{"compound": "monoclinic Ta3AsP2", "space_group": "Cm", "method": "MACE-MPA-0 (machine-learned potential)", "incompressibility [GPa]": 206}
{"compound": "D1a MoNi4", "method": "GGA-PBE", "remark": "doubtful: it includes the strain energy of another functional's geometry", "enthalpy of formation [eV/atom]": -0.1}
{"compound": "2H delafossite AuAlO2", "system": "(11-20)-oriented surface, 5.9 Å film", "method": "GGA-PBE", "calculated band gap Eg [eV]": 1.2}
{"compound": "Nb4C3", "space_group": "R-3m", "system": "(11-20) surface, 4.7 Å film", "method": "r²SCAN", "E_surf [J m⁻²]": 3.2}
{"compound": "rhombohedral YLu3O6", "space_group": "R3", "method": "GGA-PBEsol", "static dielectric constant ε0": 15}
{"compound": "trigonal InGa5P6", "space_group": "P3m1", "system": "Zn incorporated on the Ga sublattice (ZnGa) (site 1 of 5), 6.67% Zn", "method": "PBE+D3(BJ)", "calculated widest band gap in the vicinity of the Fermi level [eV]": 1.079, "calculated E_LUMO − E_HOMO [eV]": 0.000}
{"compound": "CuPt-type InAlP2", "system": "(11-20)-oriented surface, 4.0 Å film", "method": "HSE06@PBE", "E_vac − E_VBM [eV]": 6.2}
{"compound": "cadmium gallate spinel", "method": "MACE-MPA-0+D3(BJ) (machine-learned potential)", "incompressibility [GPa]": 158}